Simulation summary

compound; space group; method; DOS within ~0.2 eV of E_F [states/eV per atom]
ε-Fe2N-type W2C; -; r2SCAN meta-GGA; 0.539
tetragonal ordered Sn0.5Ge1.5Pb3; I-4m2, #119; r2SCAN meta-GGA; 0.198
cubic LaPd4Ag; F-43m, #216; PBEsol+SOC; 0.807
hexagonal TaPt5; P-62m, #189; vdW-DF-cx; 0.702